First-principles data

Q: What does HSE06 ΔSCF on r2SCAN geometries give for a Ga atom (with a share of the trapped electrons; neighbours O at 1.84, 1.86 and 2.02 Å; nearest metal In at 2.64 Å; 1.48 Å from the defect) at an O vacancy (charge 0; the missing O was bonded to 1 In, 1 Ga and 2 Zn; nearest metals Ga at 1.5 Å, In at 1.9 Å, Zn at 2.4 Å, Zn at 2.5 Å and Zn at 3.6 Å) in InGaZnO₄ (amorphous, low density, 5.24 g/cm³) (remark: not checked against measurements; a learned potential made the glass)?
A: The Ga 2p chemical shift in binding energy, referenced to the average of all Ga sites in the defect-free film is 0.16 eV.